## hydroxylated α-cristobalite SiO₂(101) (single silanols, 4.9 OH/nm²), band of the bend of OH bonded to Si (the lower in wavenumber of 2 such; 2 modes per cell) at the reacting site before the step O-Ru(C5H5)* + HCOOH → O-Ru(O2CH)* + CpH (earlier: RuCp2 binds at O-H and loses Cp as CpH), cell area 1.6 nm²
r2SCAN+rVV10 results
remark: not checked against measurements
infrared intensity (per cell, field normal to the surface): 11 km/mol